Simulation summary

The recoil ejection of NH4 from the surface of β-Si3N4(0001) with 6.0 NH2 and 6.0 NH per nm², then modified (added HCl: 2.7 per nm²) (kick along the outward normal to the group NH4 as a whole, which has no covalent bonds to the surface and whose N lies 1.01 Å below the highest atom, 1.50 nm² cell at 0 K) was studied in r2SCAN molecular dynamics (remark: not checked against measurements), where its estimated asymptotic outward kinetic energy of NH4 for an initial recoil energy of 5.961 eV equals 0.15 eV and its estimated asymptotic outward kinetic energy of NH4 for an initial recoil energy of 8.298 eV equals 2.53 eV.